First-principles data

| Compound | Functional | Remark | Unrelaxed work of separation [J/m²] | Spacing [Å] | Work function of the contact [eV] | Change of vacuum level on adding the sheet [eV] |
|---|---|---|---|---|---|---|
| monolayer ZrSe2 on Ti(10-10) | r²SCAN+rVV10 | the sheet didn't stay whole | 2.990 | 1.607 | 4.009 | 1.098 |